DFT results

dissociation of gaseous SrH into Sr and H atoms by B2GP-PLYP-D3(BJ)//ωB97X-D3(BJ) (remark: not checked against measurements) => dissociation energy at 0 K 1.59 eV
gas-phase dissociation BMe(NH2) → B(NH2) + CH3 by B2GP-PLYP-D3(BJ)//ωB97X-D3(BJ) (remark: not checked against measurements) => dissociation energy at 0 K 2.97 eV